r2SCAN+rVV10 gives Pnma LaCrO3(110) on P3221 SiO2(10-10) a shortest nearest-neighbour distance across the interface of 1.61 Å. r2SCAN+rVV10 with HSE06 band edges gives cubic Ge(110) with a tetragonal Cu2WS4(001) overlayer, coincidence cell 2 a valence band offset E_v(film) − E_v(substrate) of -1.73 eV and a conduction band offset E_c(film) − E_c(substrate) of -0.103 eV. r2SCAN+rVV10 gives cubic ThN(100) on cubic Ag3PO4(100) (remark: this method failed a lab check: work of separation) a work of separation (WoS) of 3.56 J m⁻². r2SCAN+rVV10 predicts that tetragonal CoPt(100) on orthorhombic Zr2Se(100) has a work of separation (WoS) of 3.60 J m⁻², a shortest nearest-neighbour distance across the interface of 2.63 Å and a work function of the film minus that of the substrate of 0.848 eV. r2SCAN meta-GGA predicts that orthorhombic GaNbTi2 [Cmcm, No. 63] has a calculated density of 6.55 g/cc, an energy relative to competing phases of -7 meV per atom, a cohesive energy of 5.02 eV atom⁻¹ and an electronic DOS g(E_F) of 0.78 per eV per atom. r2SCAN+rVV10 with HSE06 band edges predicts that hexagonal BaAgP(10-10) with a cubic CsH(100) overlayer has a valence band offset E_v(film) − E_v(substrate) of -2.99 eV and a conduction band offset E_c(film) − E_c(substrate) of -0.500 eV. r2SCAN+rVV10 predicts that Fm-3m Ni(100) on Pnma ScAlO3(100) (remark: this method failed a lab check: work of separation) has a work of separation (WoS) of 1.98 J m⁻². r2SCAN+rVV10 predicts that rock salt-type TiN(110) covered by Ni(111) has an interfacial cleavage energy of 3.44 J m⁻², a work of adhesion (limited to the metal's work of cohesion) of 3.44 J m⁻², a Young contact angle θ_Y of 66.8 degrees and an equilibrium interface separation d_eq of 1.91 Å. r2SCAN+rVV10 predicts that cubic Mo(110) on cubic ThN(110) has a work of separation (WoS) of 3.06 J m⁻², a shortest nearest-neighbour distance across the interface of 2.02 Å and a work function of the film minus that of the substrate of 1.66 eV. r2SCAN+rVV10 gives hexagonal Nb2GaC(0001) on monoclinic YTaO4(001) (remark: this method failed a lab check: work of separation) a work of separation (WoS) of 2.33 J m⁻². r2SCAN+rVV10 with HSE06 band edges gives cubic GeTe(110) with a monoclinic ZrS3(001) overlayer a valence band offset E_v(film) − E_v(substrate) of -1.95 eV and a conduction band offset E_c(film) − E_c(substrate) of -0.265 eV. r2SCAN+rVV10 gives hexagonal TaB2(10-11) on hexagonal InGaO3(0001) (remark: this method failed a lab check: work of separation) a work of separation (WoS) of 1.31 J m⁻². r2SCAN+rVV10 gives C2/c Nb2O5(001) on P42/mnm SnO2(100), fit 2 a work of separation (WoS) of 1.05 J m⁻², a shortest nearest-neighbour distance across the interface of 1.99 Å and a dipole-induced potential shift at the interface of 0.184 eV. r2SCAN+rVV10 predicts that cubic Pt(111) on rhombohedral ZnTiO3(10-14) has a shortest nearest-neighbour distance across the interface of 1.97 Å and a dipole-induced potential shift at the interface of 0.364 eV. r2SCAN+rVV10 gives monoclinic LiTa3O8(110) on cubic BaSnO3(110) a work of separation (WoS) of 1.77 J m⁻², a shortest nearest-neighbour distance across the interface of 1.87 Å and a dipole-induced potential shift at the interface of 1.93 eV. r2SCAN+rVV10 with HSE06 band edges predicts that TiO2(100) (P42/mnm) with a SiC(110) (F-43m) overlayer, coincidence cell 3 has a valence band offset E_v(film) − E_v(substrate) of 1.20 eV and a conduction band offset E_c(film) − E_c(substrate) of 0.0470 eV.